Relaxed structures from a DFT study of these cases:
- the reaction [C2H6ClSi]* + Hf(NMe2)4 → NMe2* + [C2H6ClSi]Hf(NMe2)3* (Hf(NMe2)4 = tetrakis(dimethylamido)hafnium) at a full inhibitor layer of chlorotrimethylsilane (bound by SiMe3Cl → SiC3H8Cl* + ½ H2; 2.5 per nm²) on bare Ru(0001)
- the reaction Hf(NMe2)4 → C8H23HfN4* + H* (by C-H scission; Hf(NMe2)4 = tetrakis(dimethylamido)hafnium) at a full inhibitor layer of chlorotrimethylsilane (bound by SiMe3Cl → SiC3H8Cl* + ½ H2; 2.5 per nm²) on bare Ru(0001)
- the reaction Hf(NMe2)4 → Hf(NMe2)3* + NMe2* (Hf(NMe2)4 = tetrakis(dimethylamido)hafnium) at a full inhibitor layer of chlorotrimethylsilane (bound by SiMe3Cl → SiC3H8Cl* + ½ H2; 2.5 per nm²) on bare Ru(0001)
- tetrakis(dimethylamido)hafnium adsorbed on a full inhibitor layer of chlorotrimethylsilane (bound by SiMe3Cl → SiC3H8Cl* + ½ H2; 2.5 per nm²), less one molecule per cell, on bare Ru(0001)
- the reaction Hf(NMe2)4 → C8H23HfN4* + H* (by C-H scission; Hf(NMe2)4 = tetrakis(dimethylamido)hafnium) at a full inhibitor layer of chlorotrimethylsilane (bound by SiMe3Cl → SiC3H8Cl* + ½ H2; 2.5 per nm²), less one molecule per cell, on bare Ru(0001)
- the reaction Hf(NMe2)4 → Hf(NMe2)3* + NMe2* (Hf(NMe2)4 = tetrakis(dimethylamido)hafnium) at a full inhibitor layer of chlorotrimethylsilane (bound by SiMe3Cl → SiC3H8Cl* + ½ H2; 2.5 per nm²), less one molecule per cell, on bare Ru(0001)
- the reaction [Cl]* + Hf(NMe2)4 → NMe2* + [Cl]Hf(NMe2)3 (Hf(NMe2)4 = tetrakis(dimethylamido)hafnium) at a full inhibitor layer of chlorotrimethylsilane (bound by SiMe3Cl → SiC3H8Cl* + ½ H2; 2.5 per nm²), less one molecule per cell, on bare Ru(0001)

They can include metastable forms and reference structures, such as a clean host or a free molecule. Learned potentials proposed many of the starting structures, and made any amorphous part.

A slab (C20Cl4H56HfN4Ru100Si4), relaxed in r2SCAN+rVV10 with the first 50 atoms held:
189
Lattice="13.485 0 0 -6.7425 11.6784 0 0 0 30" pbc="T T F"
Ru 0 1.557 6
Ru 2.697 1.557 6
Ru 5.394 1.557 6
Ru 8.091 1.557 6
Ru 10.788 1.557 6
Ru -1.349 3.893 6
Ru 1.348 3.893 6
Ru 4.045 3.893 6
Ru 6.742 3.893 6
Ru 9.439 3.893 6
Ru -2.697 6.229 6
Ru 0 6.229 6
Ru 2.697 6.229 6
Ru 5.394 6.229 6
Ru 8.091 6.229 6
Ru -4.046 8.564 6
Ru -1.349 8.564 6
Ru 1.348 8.564 6
Ru 4.045 8.564 6
Ru 6.742 8.564 6
Ru -5.394 10.9 6
Ru -2.697 10.9 6
Ru 0 10.9 6
Ru 2.697 10.9 6
Ru 5.394 10.9 6
Ru 1.348 0.779 8.126
Ru 4.045 0.779 8.126
Ru 6.742 0.779 8.126
Ru 9.439 0.779 8.126
Ru 12.136 0.779 8.126
Ru 0 3.114 8.126
Ru 2.697 3.114 8.126
Ru 5.394 3.114 8.126
Ru 8.091 3.114 8.126
Ru 10.788 3.114 8.126
Ru -1.349 5.45 8.126
Ru 1.348 5.45 8.126
Ru 4.045 5.45 8.126
Ru 6.742 5.45 8.126
Ru 9.439 5.45 8.126
Ru -2.697 7.786 8.126
Ru 0 7.786 8.126
Ru 2.697 7.786 8.126
Ru 5.394 7.786 8.126
Ru 8.091 7.786 8.126
Ru -4.046 10.121 8.126
Ru -1.349 10.121 8.126
Ru 1.348 10.121 8.126
Ru 4.045 10.121 8.126
Ru 6.742 10.121 8.126
Ru 2.703 1.538 10.242
Ru 0.003 1.574 10.201
Ru 5.393 1.557 10.242
Ru -1.344 3.884 10.243
Ru 1.34 3.881 10.226
Ru 4.053 3.881 10.23
Ru 6.729 3.882 10.228
Ru 0.006 6.223 10.232
Ru 2.695 6.242 10.241
Ru 6.745 8.582 10.208
Ru -5.397 10.893 10.242
Ru -2.688 10.899 10.249
Ru 2.693 10.912 10.246
Ru 8.095 1.554 10.259
Ru 10.803 1.554 10.261
Ru 9.436 3.897 10.265
Ru -2.706 6.231 10.252
Ru 5.415 6.234 10.254
Ru 8.093 6.241 10.288
Ru -4.064 8.559 10.279
Ru -1.342 8.567 10.256
Ru 1.354 8.554 10.252
Ru 4.043 8.562 10.271
Ru 0.003 10.886 10.254
Ru 5.398 10.919 10.26
Ru 6.751 0.736 12.282
Ru 1.367 0.762 12.327
Ru 4.054 0.763 12.294
Ru 9.422 0.79 12.294
Ru 2.751 3.122 12.291
Ru 8.091 3.091 12.311
Ru 10.776 3.1 12.289
Ru -1.319 5.432 12.294
Ru 4.034 5.435 12.287
Ru 6.726 5.394 12.312
Ru 9.461 5.424 12.35
Ru -2.679 7.813 12.299
Ru -0.001 7.791 12.308
Ru 2.692 7.788 12.299
Ru 5.382 7.783 12.312
Ru 1.332 10.135 12.291
Ru 3.998 10.126 12.32
Ru 6.747 10.124 12.337
Ru -4.008 10.153 12.295
Ru -1.36 10.155 12.299
Ru -0.012 3.141 12.351
Ru 5.436 3.096 12.356
Ru 1.393 5.413 12.398
Ru 12.138 0.767 12.504
Ru 8.106 7.778 12.523
C 0.02 1.69 13.776
C 6.717 8.684 13.764
C 2.685 4.639 13.937
H 0.978 1.014 14.073
C 6.599 3.672 14.07
H 5.751 8.005 14.054
H 7.679 3.292 14.209
Cl -1.325 7.134 14.243
H 2.697 3.579 14.319
H 6.689 4.777 14.301
H 3.645 5.153 14.257
Si 11.655 0.233 14.726
Si 1.318 5.685 14.73
H -0.13 2.127 14.773
Si 8.512 7.262 14.784
H 6.825 9.13 14.759
Cl 3.554 10.135 14.794
Cl 9.598 5.303 14.87
H 4.168 1.4 15.023
H 9.616 1.584 15.141
H 3.056 7.397 15.118
H 5.718 0.569 15.19
H -3.113 8.928 15.238
H -0.643 4.28 15.392
H -6.348 11.019 15.54
C 5.077 1.34 15.63
H 6.296 6.313 15.638
C 2.124 7.106 15.617
H -0.044 9.738 15.617
C 10.577 1.463 15.65
H 11.055 2.449 15.667
Si 5.96 2.969 15.713
H 1.487 7.99 15.677
C -3.934 8.472 15.788
C 0.175 4.784 15.906
C 7.175 6.812 16.043
C 6.199 11.343 15.993
H -4.607 9.273 16.114
H 0.756 4.05 16.475
H 6.829 7.732 16.524
H 4.802 1.025 16.642
H 8.095 2.13 16.623
Cl 4.602 4.313 16.579
H -0.242 5.503 16.616
H 2.374 6.8 16.641
H -0.747 8.455 16.614
C -0.413 9.495 16.631
H 5.803 10.534 16.612
H 13.168 0.504 16.658
H 10.398 1.145 16.682
H -3.54 7.988 16.687
H 1.471 11.368 16.691
H 7.596 6.179 16.828
H -1.297 10.13 16.804
C 7.371 2.89 16.923
H 7.895 3.846 16.981
H 3.768 9.062 17.34
H 4.629 7.527 17.52
N 0.604 9.693 17.636
C 1.055 11.067 17.666
H 6.979 0.085 17.904
H 7.004 2.632 17.919
C 4.163 8.356 18.073
H -2.01 6.493 18.27
H 1.839 11.211 18.419
H 4.964 8.855 18.643
H -0.349 4.705 18.767
N 3.108 7.89 18.941
H -1.699 8.12 18.886
C -1.52 7.055 19.082
Hf 1.149 8.381 19.101
N -0.1 6.77 19.151
H 1.222 5.165 19.433
C 0.152 5.382 19.473
H 3.989 6.036 19.478
C 3.591 6.953 19.937
H -2.041 6.801 20.018
H -0.211 5.124 20.479
H 2.784 6.659 20.62
H 4.389 7.391 20.554
N 1.033 9.38 20.88
H 3.022 10.049 20.855
H -0.975 8.877 21.247
C 2.113 10.154 21.453
H 1.865 11.226 21.507
C -0.165 9.466 21.686
H -0.522 10.503 21.782
H 2.348 9.828 22.478
H 0.001 9.085 22.706

A slab (C20Cl4H56HfN4Ru100Si4), relaxed in r2SCAN+rVV10 with the first 50 atoms held:
189
Lattice="13.485 0 0 -6.7425 11.6784 0 0 0 30" pbc="T T F"
Ru 0 1.557 6
Ru 2.697 1.557 6
Ru 5.394 1.557 6
Ru 8.091 1.557 6
Ru 10.788 1.557 6
Ru -1.349 3.893 6
Ru 1.348 3.893 6
Ru 4.045 3.893 6
Ru 6.742 3.893 6
Ru 9.439 3.893 6
Ru -2.697 6.229 6
Ru 0 6.229 6
Ru 2.697 6.229 6
Ru 5.394 6.229 6
Ru 8.091 6.229 6
Ru -4.046 8.564 6
Ru -1.349 8.564 6
Ru 1.348 8.564 6
Ru 4.045 8.564 6
Ru 6.742 8.564 6
Ru -5.394 10.9 6
Ru -2.697 10.9 6
Ru 0 10.9 6
Ru 2.697 10.9 6
Ru 5.394 10.9 6
Ru 1.348 0.779 8.126
Ru 4.045 0.779 8.126
Ru 6.742 0.779 8.126
Ru 9.439 0.779 8.126
Ru 12.136 0.779 8.126
Ru 0 3.114 8.126
Ru 2.697 3.114 8.126
Ru 5.394 3.114 8.126
Ru 8.091 3.114 8.126
Ru 10.788 3.114 8.126
Ru -1.349 5.45 8.126
Ru 1.348 5.45 8.126
Ru 4.045 5.45 8.126
Ru 6.742 5.45 8.126
Ru 9.439 5.45 8.126
Ru -2.697 7.786 8.126
Ru 0 7.786 8.126
Ru 2.697 7.786 8.126
Ru 5.394 7.786 8.126
Ru 8.091 7.786 8.126
Ru -4.046 10.121 8.126
Ru -1.349 10.121 8.126
Ru 1.348 10.121 8.126
Ru 4.045 10.121 8.126
Ru 6.742 10.121 8.126
Ru 2.71 1.541 10.217
Ru -0.001 1.571 10.205
Ru 5.377 1.552 10.24
Ru 8.084 1.564 10.249
Ru -1.349 3.895 10.243
Ru 1.35 3.877 10.226
Ru 4.043 3.884 10.24
Ru 6.741 3.901 10.241
Ru 9.442 3.891 10.249
Ru 0 6.241 10.245
Ru 2.7 6.246 10.246
Ru 5.408 6.237 10.25
Ru 8.093 6.23 10.247
Ru -4.056 8.559 10.224
Ru -1.344 8.563 10.239
Ru 6.735 8.563 10.246
Ru -0.012 10.907 10.246
Ru 10.807 1.551 10.279
Ru -2.682 6.229 10.278
Ru 1.343 8.535 10.268
Ru 4.049 8.569 10.264
Ru -5.406 10.9 10.264
Ru -2.703 10.908 10.257
Ru 2.709 10.907 10.254
Ru 5.39 10.917 10.276
Ru 1.396 0.799 12.32
Ru 4.04 0.778 12.294
Ru 6.78 0.767 12.305
Ru 9.403 0.825 12.318
Ru -0.014 3.134 12.34
Ru 5.435 3.096 12.321
Ru 8.117 3.142 12.266
Ru 10.787 3.133 12.292
Ru 2.748 3.159 12.325
Ru -1.327 5.408 12.323
Ru 9.451 5.418 12.333
Ru 4.054 5.451 12.316
Ru 6.752 5.487 12.273
Ru -2.734 7.795 12.284
Ru 2.721 7.787 12.3
Ru 5.407 7.777 12.289
Ru 8.095 7.799 12.349
Ru -4.056 10.118 12.308
Ru -1.351 10.125 12.296
Ru 1.349 10.12 12.253
Ru 6.742 10.096 12.294
Ru 1.411 5.38 12.402
Ru 4.041 10.093 12.353
Ru 12.143 0.772 12.507
Ru -0.006 7.818 12.493
C 0.041 1.689 13.765
C 2.691 4.551 13.832
H 1.046 1.068 14.055
H 3.591 5.253 14.131
C -4.196 8.363 14.066
C 7.797 0.518 14.193
H -3.119 8.01 14.223
Si 0.59 6.349 14.34
H 8.802 0.999 14.351
Cl -0.622 9.197 14.422
H -4.179 9.426 14.423
H 1.159 11.158 14.549
Si 11.897 0.011 14.695
H -0.115 2.135 14.755
Cl 6.069 3.265 14.761
H 2.46 4.145 14.822
H -1.487 4.915 14.776
Cl 3.73 9.956 14.852
H 6.957 9.981 14.926
H 4.489 0.28 15.023
Cl 9.233 5.353 14.952
H 6.264 6.489 14.958
C -0.785 5.533 15.348
H 2.669 7.419 15.267
Si 8.547 7.321 15.433
Si 6.706 1.328 15.459
H 10.325 1.755 15.58
C 6.575 10.789 15.562
C 1.728 7.04 15.675
C 6.722 7.132 15.716
H 6.193 8.086 15.693
H -6.071 11.453 15.779
C 5.123 0.462 15.897
H -1.367 6.296 15.874
C 11.134 1.151 15.992
H -0.318 4.887 16.102
H 2.229 1.819 16.24
H 1.239 7.858 16.212
H 11.889 1.848 16.368
H 4.31 5.422 16.353
H 1.959 6.252 16.403
H -1.414 11.177 16.37
H 6.224 10.347 16.5
H 4.576 1.087 16.609
H 1.384 3.321 16.637
H 6.569 6.677 16.699
H 10.753 0.579 16.842
H 0.543 1.776 16.805
H 8.409 2.526 16.813
H 4.029 3.738 16.826
C 1.515 2.272 16.949
H -3.019 7.839 16.923
C 7.612 1.808 17.017
C -4.099 7.742 17.047
C 4.328 4.72 17.202
H -4.482 8.703 17.405
H 8.065 0.924 17.473
H 5.379 4.643 17.526
H 6.924 2.254 17.741
H 9.188 6.993 17.816
H -1.681 4.365 17.971
H 3.699 7.233 17.993
H -0.677 6.638 18.062
H 2.798 0.259 18.183
N 1.956 2.192 18.326
N 3.463 5.145 18.277
H 1.117 0.295 18.73
C 2.078 0.831 18.788
H -0.881 3.048 18.849
C 3.823 6.459 18.767
C -1.099 4.12 18.874
N 0.126 4.891 18.954
C -0.139 6.314 18.966
H 0.794 6.884 19.007
Hf 1.977 4.048 19.14
H 4.872 6.491 19.101
H 3.201 6.741 19.624
H -1.753 4.308 19.74
H 2.414 0.813 19.825
H -0.751 6.606 19.832
H 4.452 3.79 20.765
N 2.384 3.904 21.126
C 3.749 3.801 21.604
H 0.417 4.043 21.84
H 3.907 2.881 22.186
C 1.437 3.95 22.22
H 4.018 4.648 22.253
H 1.488 3.041 22.838
H 1.627 4.805 22.886

A slab (C20Cl4H56HfN4Ru100Si4), relaxed in r2SCAN+rVV10 with the first 50 atoms held:
189
Lattice="13.485 0 0 -6.7425 11.6784 0 0 0 30" pbc="T T F"
Ru 0 1.557 6
Ru 2.697 1.557 6
Ru 5.394 1.557 6
Ru 8.091 1.557 6
Ru 10.788 1.557 6
Ru -1.349 3.893 6
Ru 1.348 3.893 6
Ru 4.045 3.893 6
Ru 6.742 3.893 6
Ru 9.439 3.893 6
Ru -2.697 6.229 6
Ru 0 6.229 6
Ru 2.697 6.229 6
Ru 5.394 6.229 6
Ru 8.091 6.229 6
Ru -4.046 8.564 6
Ru -1.349 8.564 6
Ru 1.348 8.564 6
Ru 4.045 8.564 6
Ru 6.742 8.564 6
Ru -5.394 10.9 6
Ru -2.697 10.9 6
Ru 0 10.9 6
Ru 2.697 10.9 6
Ru 5.394 10.9 6
Ru 1.348 0.779 8.126
Ru 4.045 0.779 8.126
Ru 6.742 0.779 8.126
Ru 9.439 0.779 8.126
Ru 12.136 0.779 8.126
Ru 0 3.114 8.126
Ru 2.697 3.114 8.126
Ru 5.394 3.114 8.126
Ru 8.091 3.114 8.126
Ru 10.788 3.114 8.126
Ru -1.349 5.45 8.126
Ru 1.348 5.45 8.126
Ru 4.045 5.45 8.126
Ru 6.742 5.45 8.126
Ru 9.439 5.45 8.126
Ru -2.697 7.786 8.126
Ru 0 7.786 8.126
Ru 2.697 7.786 8.126
Ru 5.394 7.786 8.126
Ru 8.091 7.786 8.126
Ru -4.046 10.121 8.126
Ru -1.349 10.121 8.126
Ru 1.348 10.121 8.126
Ru 4.045 10.121 8.126
Ru 6.742 10.121 8.126
Ru 2.711 1.543 10.215
Ru -0.001 1.574 10.205
Ru 8.082 1.551 10.234
Ru -1.349 3.894 10.245
Ru 1.347 3.88 10.222
Ru 4.04 3.889 10.231
Ru 9.441 3.9 10.246
Ru -0.011 6.24 10.245
Ru 8.092 6.23 10.25
Ru 2.693 6.251 10.243
Ru 1.344 8.539 10.249
Ru -4.053 8.56 10.229
Ru 6.736 8.567 10.245
Ru -0.01 10.907 10.234
Ru 5.384 1.554 10.258
Ru 10.802 1.551 10.273
Ru 6.744 3.9 10.254
Ru -2.69 6.233 10.292
Ru 5.409 6.233 10.25
Ru -1.352 8.559 10.251
Ru 4.05 8.569 10.262
Ru -5.408 10.898 10.264
Ru -2.706 10.905 10.253
Ru 2.71 10.905 10.255
Ru 5.394 10.914 10.273
Ru 1.391 0.8 12.318
Ru 4.035 0.771 12.29
Ru 6.759 0.818 12.323
Ru 9.426 0.791 12.293
Ru -0.01 3.111 12.336
Ru 5.399 3.119 12.327
Ru 8.116 3.078 12.29
Ru 10.793 3.122 12.282
Ru 2.738 3.166 12.316
Ru 9.43 5.421 12.331
Ru 4.038 5.462 12.308
Ru 6.748 5.482 12.277
Ru -2.741 7.804 12.315
Ru 2.728 7.794 12.293
Ru 5.408 7.774 12.285
Ru 8.091 7.805 12.344
Ru -4.057 10.115 12.316
Ru 1.337 10.111 12.264
Ru 6.739 10.096 12.294
Ru -1.343 10.157 12.29
Ru -1.342 5.41 12.354
Ru 1.408 5.376 12.386
Ru -0.003 7.825 12.449
Ru 4.041 10.096 12.352
Ru 12.138 0.77 12.517
C 0.044 1.675 13.777
C 2.678 4.576 13.815
H 1.046 1.039 14.057
C 7.784 1.498 14.102
H 3.555 5.305 14.12
C -4.217 8.383 14.068
H 8.225 2.548 14.221
Si 0.399 6.276 14.26
H -3.152 7.998 14.261
Cl -0.037 9.479 14.253
H 8.616 0.827 14.418
H -1.837 4.923 14.444
H -4.191 9.447 14.422
Si 11.861 0.076 14.724
H -0.098 2.103 14.778
H 2.453 4.159 14.8
Cl 5.482 3.377 14.91
H 6.1 6.559 14.861
Cl 3.675 10.04 14.877
H 4.705 0.071 14.973
Cl 9.024 5.376 14.972
H 7.087 10.221 15.029
C -1.076 5.416 15.081
Si 8.384 7.377 15.384
H 6.044 8.228 15.413
Si 6.56 1.644 15.501
H 2.341 7.327 15.454
C 6.536 7.267 15.572
H -0.681 4.625 15.729
H -1.616 6.143 15.694
C 1.399 6.858 15.749
C 6.532 10.918 15.666
H 9.991 1.312 15.85
H 11.454 2.279 15.825
C 5.269 0.364 15.865
C 11.073 1.263 15.967
H -6.242 11.666 16.026
H 1.269 3.228 16.171
H -1.029 11.143 16.297
H 1.617 5.984 16.376
H 0.83 7.57 16.352
H 6.14 10.371 16.527
H 4.574 0.79 16.595
H 6.307 6.925 16.588
H 3.487 4.269 16.832
H 8.088 2.97 16.939
H 11.287 0.949 16.994
H -3.285 7.845 17.018
C 7.399 2.137 17.092
C -4.373 7.789 17.051
C 1.182 2.903 17.22
H 1.58 1.876 17.269
H -4.751 8.768 17.364
H 7.972 1.293 17.488
H 0.113 2.853 17.46
H -2.406 5.113 17.604
H -1.217 7.401 17.596
H 6.665 2.428 17.848
C 3.292 3.861 17.834
H 8.826 7.059 17.811
H 3.764 2.866 17.868
N 1.878 3.785 18.13
H 2.4 6.949 18.412
H 3.804 4.496 18.561
C -2.048 5.022 18.641
C -0.979 7.167 18.647
H -1.913 3.956 18.85
N -0.816 5.749 18.866
H -0.064 7.709 18.9
H -2.856 5.386 19.296
H -1.794 7.584 19.26
H 3.822 7.115 19.445
C 2.723 7.165 19.439
Hf 0.893 4.854 19.561
H 2.438 8.206 19.656
H 1.226 1.767 20.264
N 2.135 6.231 20.379
N 0.29 3.507 20.95
H -0.377 1.5 20.978
C 0.55 2.089 21.057
C 2.555 6.476 21.739
H 3.646 6.392 21.848
H -1.587 3.45 21.937
H -0.827 5.045 21.853
H 1.012 1.833 22.022
C -0.621 3.976 21.976
H 2.273 7.484 22.076
H 2.095 5.752 22.415
H -0.208 3.832 22.985

A slab (C12Cl4H32Ru100Si4), relaxed in r2SCAN+rVV10 with the first 50 atoms held:
152
Lattice="13.485 0 0 -6.7425 11.6784 0 0 0 25" pbc="T T F"
Ru 0 1.557 6
Ru 2.697 1.557 6
Ru 5.394 1.557 6
Ru 8.091 1.557 6
Ru 10.788 1.557 6
Ru -1.349 3.893 6
Ru 1.348 3.893 6
Ru 4.045 3.893 6
Ru 6.742 3.893 6
Ru 9.439 3.893 6
Ru -2.697 6.229 6
Ru 0 6.229 6
Ru 2.697 6.229 6
Ru 5.394 6.229 6
Ru 8.091 6.229 6
Ru -4.046 8.564 6
Ru -1.349 8.564 6
Ru 1.348 8.564 6
Ru 4.045 8.564 6
Ru 6.742 8.564 6
Ru -5.394 10.9 6
Ru -2.697 10.9 6
Ru 0 10.9 6
Ru 2.697 10.9 6
Ru 5.394 10.9 6
Ru 1.348 0.779 8.126
Ru 4.045 0.779 8.126
Ru 6.742 0.779 8.126
Ru 9.439 0.779 8.126
Ru 12.136 0.779 8.126
Ru 0 3.114 8.126
Ru 2.697 3.114 8.126
Ru 5.394 3.114 8.126
Ru 8.091 3.114 8.126
Ru 10.788 3.114 8.126
Ru -1.349 5.45 8.126
Ru 1.348 5.45 8.126
Ru 4.045 5.45 8.126
Ru 6.742 5.45 8.126
Ru 9.439 5.45 8.126
Ru -2.697 7.786 8.126
Ru 0 7.786 8.126
Ru 2.697 7.786 8.126
Ru 5.394 7.786 8.126
Ru 8.091 7.786 8.126
Ru -4.046 10.121 8.126
Ru -1.349 10.121 8.126
Ru 1.348 10.121 8.126
Ru 4.045 10.121 8.126
Ru 6.742 10.121 8.126
Ru 2.705 1.542 10.213
Ru -0.001 1.573 10.206
Ru 5.377 1.558 10.232
Ru 8.085 1.569 10.245
Ru -1.347 3.897 10.238
Ru 1.345 3.889 10.237
Ru 4.044 3.888 10.245
Ru 6.741 3.899 10.247
Ru 0.004 6.226 10.248
Ru -4.058 8.557 10.226
Ru 6.738 8.564 10.247
Ru -0.007 10.9 10.243
Ru 2.704 10.903 10.248
Ru 10.807 1.549 10.28
Ru 9.437 3.888 10.253
Ru -2.692 6.227 10.264
Ru 2.696 6.239 10.257
Ru 5.405 6.234 10.252
Ru 8.093 6.227 10.253
Ru 1.354 8.546 10.267
Ru -1.342 8.565 10.253
Ru 4.045 8.567 10.267
Ru -5.408 10.9 10.258
Ru -2.695 10.903 10.251
Ru 5.388 10.918 10.275
Ru 6.762 0.744 12.298
Ru 1.395 0.799 12.317
Ru 4.035 0.773 12.28
Ru 9.405 0.811 12.31
Ru 5.433 3.082 12.332
Ru 8.116 3.14 12.277
Ru 10.782 3.126 12.293
Ru 2.729 3.166 12.307
Ru -1.318 5.39 12.296
Ru 4.063 5.441 12.321
Ru 9.462 5.415 12.338
Ru 6.748 5.475 12.281
Ru -2.726 7.814 12.285
Ru -0.026 7.8 12.346
Ru 2.718 7.792 12.301
Ru 5.416 7.778 12.288
Ru -4.047 10.117 12.309
Ru -1.372 10.141 12.274
Ru 1.327 10.139 12.281
Ru 6.74 10.094 12.292
Ru -0.029 3.154 12.364
Ru 8.094 7.793 12.354
Ru 4.046 10.091 12.354
Ru 12.153 0.774 12.511
Ru 1.384 5.447 12.528
C 0.058 1.689 13.768
C 2.716 4.499 13.851
H 1.073 1.071 14.049
C 7.819 0.199 14.086
H 3.643 5.158 14.147
C -4.177 8.362 14.061
H -3.085 8.046 14.211
H 8.82 0.648 14.339
H -4.192 9.422 14.423
H 1.139 10.806 14.405
Si 11.929 0.025 14.708
Si 0.966 6.191 14.706
H -0.092 2.121 14.766
Cl 5.933 2.928 14.845
H 2.519 4.014 14.814
Cl -0.309 8.071 14.83
Cl 9.412 5.358 14.948
H 6.355 6.405 14.94
Cl 3.805 9.941 14.859
H 4.289 0.184 14.993
H 7.058 10.067 15.001
Si 6.635 0.935 15.339
H 3.15 7.327 15.256
H -1.101 4.939 15.36
Si 8.62 7.285 15.432
H 10.387 1.828 15.518
H -1.428 10.541 15.549
C 6.608 10.851 15.622
C 6.799 7.044 15.708
H 6.26 7.994 15.686
C -1.636 11.608 15.674
C -0.12 5.116 15.806
C 2.356 6.824 15.813
H 0.361 4.143 15.945
H -6.085 11.556 15.885
C 11.134 1.177 15.975
H 2.81 5.978 16.338
H 11.901 1.821 16.415
H 6.232 10.388 16.538
H 1.968 7.52 16.56
H 4.773 0.099 16.702
H 6.644 6.579 16.686
H 10.67 0.611 16.786
H 8.345 2.024 16.772
H -0.255 5.58 16.787
C 7.526 1.32 16.931
H -2.946 7.788 16.908
C -4.029 7.734 17.036
H 7.947 0.4 17.346
H -4.381 8.717 17.366
H 6.842 1.749 17.666
H 9.233 7.013 17.825
